Computed values

Ni7SnP2(001) surface [No. 139] (sites: 1) was studied in RPA, on RPBE's structures, where its RPA adsorption energy of C equals 1.40 eV, its RPA adsorption energy of O equals -0.02 eV and its adsorption energy difference (C minus O) in the random phase approximation equals 1.43 eV.

Within RPA, on RPBE's structures, WSi(001) surface [No. 129] (sites: 1) is found to have a RPA adsorption energy of C of 1.33 eV, a RPA adsorption energy of O of -0.35 eV and an adsorption energy difference (C minus O) in the random phase approximation of 1.68 eV.